## TaAs2 (tantalum diarsenide) [No. 12], (100) facet, d_slab = 4.1 Å
DFT-PBEsol results
mean distance to the nearest neighbour: 2.590 Å
distance between the film's outermost nuclei: 3.323 Å
shortest distance between two atoms: 2.540 Å

## YNbN2S [P-6m2], (11-20) surface, 3.6 Å film
DFT-PBE results
calculated band gap: 1.39 eV

## Mo2Te3S [No. 8], 2D sheet, 1L
SevenNet-l3i5 (machine-learned potential) results
remark: doubtful: it includes the strain energy of another functional's geometry
formation energy: -0.40 eV per atom

## LaRu2Si2 [No. 139], neutral Si_{Ru} defect, 25 atoms per supercell, pure elements as reference
PET-OMat-S (machine-learned potential) results
formation energy: 1.70 eV

## CrMoO6 [No. 6]
r2SCAN+rVV10 results
electron effective mass: 5.16 electron masses

## AsP, (11-20)-oriented film, thickness ~9 Å, Sb replacing the outermost As atoms
DFT-PBE results
work function: 4.44 eV

## antifluorite Mg2Sn [Fm-3m], (110) surface, 9.5 Å film
DFT-PBEsol results
mean distance to the nearest neighbour: 2.881 Å
distance between the film's outermost nuclei: 7.379 Å
shortest distance between two atoms: 2.850 Å

## PbSnSSe [No. 160], (11-20) facet, d_slab = 4.3 Å
r2SCAN+rVV10 results
electron affinity: 3.31 eV

## Fe2Pt3Ni [No. 10]
DFT-PBE results
formation energy: -0.19 eV per atom

## β1-trinickel silicide
DFT (LDA) results
remark: doubtful
density of states within about 0.4 eV of the Fermi level: 0.541 states/eV per atom

## GaAlO3 [R-3], Si substituting for Ga, 1 in 8
DFT-PBE results
lattice constant a: 4.940 Å
lattice constant c: 13.41 Å
mean distance from the doped site to its 6 nearest neighbours: 1.868 Å
change in volume per atom: 0.319 %

## RbHInBP2O9 [No. 2]
SevenNet-l3i5 (machine-learned potential) results
volume: 13.0 Å³ per atom

## Zr2AlC MAX phase [P63/mmc], (11-20) surface, 8.2 Å film
DFT-PBEsol results
calculated band gap: 0.00 eV

## AlCu [No. 59], (001) facet, d_slab = 20.7 Å
PBE+D4 results
remark: doubtful: it includes the strain energy of another functional's geometry
surface energy: 1.81 J/m²

## PtPb4 [No. 125], (101) facet, d_slab = 6.7 Å
DFT-PBEsol results
work function: 3.89 eV

## GaIn3N4 [No. 215], neutral Va_{Ga} defect, supercell of 32 atoms
HSEsol results
calculated widest gap near the Fermi level: 0.364 eV
calculated gap between filled and empty levels: 0.364 eV
net spin moment of the cell: 3 μB
largest spin moment on one atom: 0.574 μB

## AuIn2Sb2 [No. 13], (001) facet, d_slab = 5.7 Å
PBE+D3(BJ) results
work function: 3.99 eV

## Li2ClBr [No. 156], (11-20) facet, d_slab = 8.0 Å
DFT-PBE results
calculated smallest direct gap: 5.367 eV

## AgAu7 [Fm-3m], neutral Au vacancy (next to 12 Au), 32-atom cell
DFT (r2SCAN) results
remark: doubtful
density of states within about 0.4 eV of the Fermi level: 0.263 states/eV per atom

## wurtzite ZnS [P63mc], (10-10) surface, 6.6 Å film
Stillinger-Weber (force field) results
surface energy: 1.03 J/m²

## HfTiO4 (hafnium titanate) [No. 11], (010) facet, d_slab = 5.8 Å
DFT-PBEsol results
mean distance to the nearest neighbour: 1.849 Å
distance between the film's outermost nuclei: 5.108 Å
shortest distance between two atoms: 1.797 Å

## WMn2Sn [Fm-3m], Ti substituting for W, 25% Ti
DFT (LDA) results
remark: doubtful
density of states within about 0.4 eV of the Fermi level: 0.704 states/eV per atom
spin polarisation near the Fermi level: -12.05 %

## HfTiN2 [No. 10], neutral Va_{Hf} defect (site 2 of 2), supercell of 24 atoms
rev-vdW-DF2 results
density of states within about 0.4 eV of the Fermi level: 0.342 states/eV per atom

## PtTe2 (platinum ditelluride), Ta_{Pt} defect in a sheet, 1 out of 12
DFT-PBE results
lattice constant a: 3.990 Å
height between the outermost atoms: 3.438 Å
mean distance from the doped site to its 6 nearest neighbours: 2.833 Å
change in area per atom: -1.480 %